First-principles data

Q: What does B2GP-PLYP-D3(BJ)//ωB97X-D3(BJ) give for the gas-phase DEA pathway from WO(NH2)2 to the fragment anion NH2⁻ and its neutral counterpart WO(NH2) (remark: not checked against measurements)?
A: The thermochemical threshold at 0 K is 4.08 eV.

Task: estimate the B2GP-PLYP-D3(BJ)//ωB97X-D3(BJ) result for the gas-phase dissociative ionization e⁻ + iPrNH2 → iPr + NH2⁺ + 2 e⁻ (parent molecule: isopropylamine) (remark: this method's mean absolute error is over its lab check's limit).
Answer: thermochemical threshold at 0 K 14.57 eV

Q: What does B2GP-PLYP-D3(BJ)//ωB97X-D3(BJ) give for the Ag⁺ + PH3 + 2e⁻ product channel in the electron ionization of gas-phase Ag(PH3) (remark: not checked against measurements)?
A: The thermochemical threshold at 0 K is 7.77 eV.

Q: What does PBE0-D3(BJ)//ωB97X-D3(BJ) give for the Hf⁺ + Cl + 2e⁻ channel of gas-phase HfCl electron ionization (remark: not checked against measurements; includes a large, rough spin-orbit shift; an atom's spin-orbit lowering may be too small)?
A: The thermochemical threshold at 0 K is 11.62 eV.

Q: What does ωB97M-V//ωB97X-D3(BJ) give for the gas-phase dissociative ionization e⁻ + Ta(NtBu)H2 → Ta(NtBu)H + H⁺ + 2 e⁻ (remark: not checked against measurements; a ground state's spin is unsure; spin-contaminated; lacks the spin-orbit correction)?
A: The thermochemical threshold at 0 K is 16.82 eV.

Q: What does PBE0-D3(BJ)//ωB97X-D3(BJ) give for the gas-phase ion-pair formation e⁻ + IrMeCl2 → IrMeCl⁺ + Cl⁻ + e⁻ (remark: not checked against measurements)?
A: The thermochemical threshold at 0 K is 8.72 eV.

Q: What does ωB97M-V//ωB97X-D3(BJ) give for the gas-phase dissociative ionization e⁻ + AlMe2(Me-amd) → AlMe(Me-amd) + CH3⁺ + 2 e⁻ (Me-amd: N,N'-dimethylacetamidinato) (remark: not checked against measurements)?
A: The thermochemical threshold at 0 K is 13.52 eV.

Q: What does PBE0-D3(BJ)//ωB97X-D3(BJ) give for the gas-phase ion-pair formation e⁻ + Ir(hfac)(CO)2 → Ir(hfac)(CO)⁻ + CO⁺ + e⁻ (hfac: hexafluoroacetylacetonato) (remark: not checked against measurements)?
A: The thermochemical threshold at 0 K is 14.65 eV.

Q: What does B2GP-PLYP-D3(BJ)//ωB97X-D3(BJ) give for the electron-impact fragmentation of CHClBr gas into the cation CClBr⁺ and the atomic anion H⁻ (remark: not checked against measurements)?
A: The thermochemical threshold at 0 K is 12.03 eV.

Q: What does B2GP-PLYP-D3(BJ)//ωB97X-D3(BJ) give for the gas-phase dissociative ionization e⁻ + VMe → V⁺ + CH3 + 2 e⁻ (remark: not checked against measurements)?
A: The thermochemical threshold at 0 K is 8.77 eV.

Q: What does B2GP-PLYP-D3(BJ)//ωB97X-D3(BJ) give for the gas-phase dissociative electron attachment e⁻ + IrMeCl → IrCl⁻ + CH3 (remark: not checked against measurements; a ground state's spin is unsure)?
A: The thermochemical threshold at 0 K is 0.81 eV.

Q: What does B2GP-PLYP-D3(BJ)//ωB97X-D3(BJ) give for the gas-phase ion-pair formation e⁻ + ScMe2(OH) → ScMe(OH)⁺ + CH3⁻ + e⁻ (remark: not checked against measurements)?
A: The thermochemical threshold at 0 K is 9.00 eV.

Q: What does PBE0-D3(BJ)//ωB97X-D3(BJ) give for the gas-phase ion-pair formation e⁻ + Sn(SMe)4 → Sn(SMe)3⁺ + SMe⁻ + e⁻ (remark: not checked against measurements)?
A: The thermochemical threshold at 0 K is 7.57 eV.

Q: What does PBE0-D3(BJ)//ωB97X-D3(BJ) give for Br⁺ fragment ion production via e⁻ + PtBr3 → PtBr2 + Br⁺ + 2e⁻ in the gas phase (remark: not checked against measurements)?
A: The thermochemical threshold at 0 K is 13.38 eV.

Q: What does ωB97M-V//ωB97X-D3(BJ) give for the Sc⁺ + I + 2e⁻ channel of gas-phase ScI electron ionization (remark: not checked against measurements; includes a large, rough spin-orbit shift; a ground state's spin is unsure)?
A: The thermochemical threshold at 0 K is 9.35 eV.

Q: What does PBE0-D3(BJ)//ωB97X-D3(BJ) give for the gas-phase ion-pair formation e⁻ + HfF(NMe2)3 → HfF(NMe2)2⁺ + NMe2⁻ + e⁻ (remark: not checked against measurements)?
A: The thermochemical threshold at 0 K is 9.50 eV.